Simulation summary

monoclinic ScK3H2F4 (C2/m) was studied in r²SCAN+rVV10 (remark: doubtful: the cell and its end members may not have kept one structure), where its energy of mixing from K3ScF6 and K3ScH6 in the C2/m structure equals -4.425 meV/atom.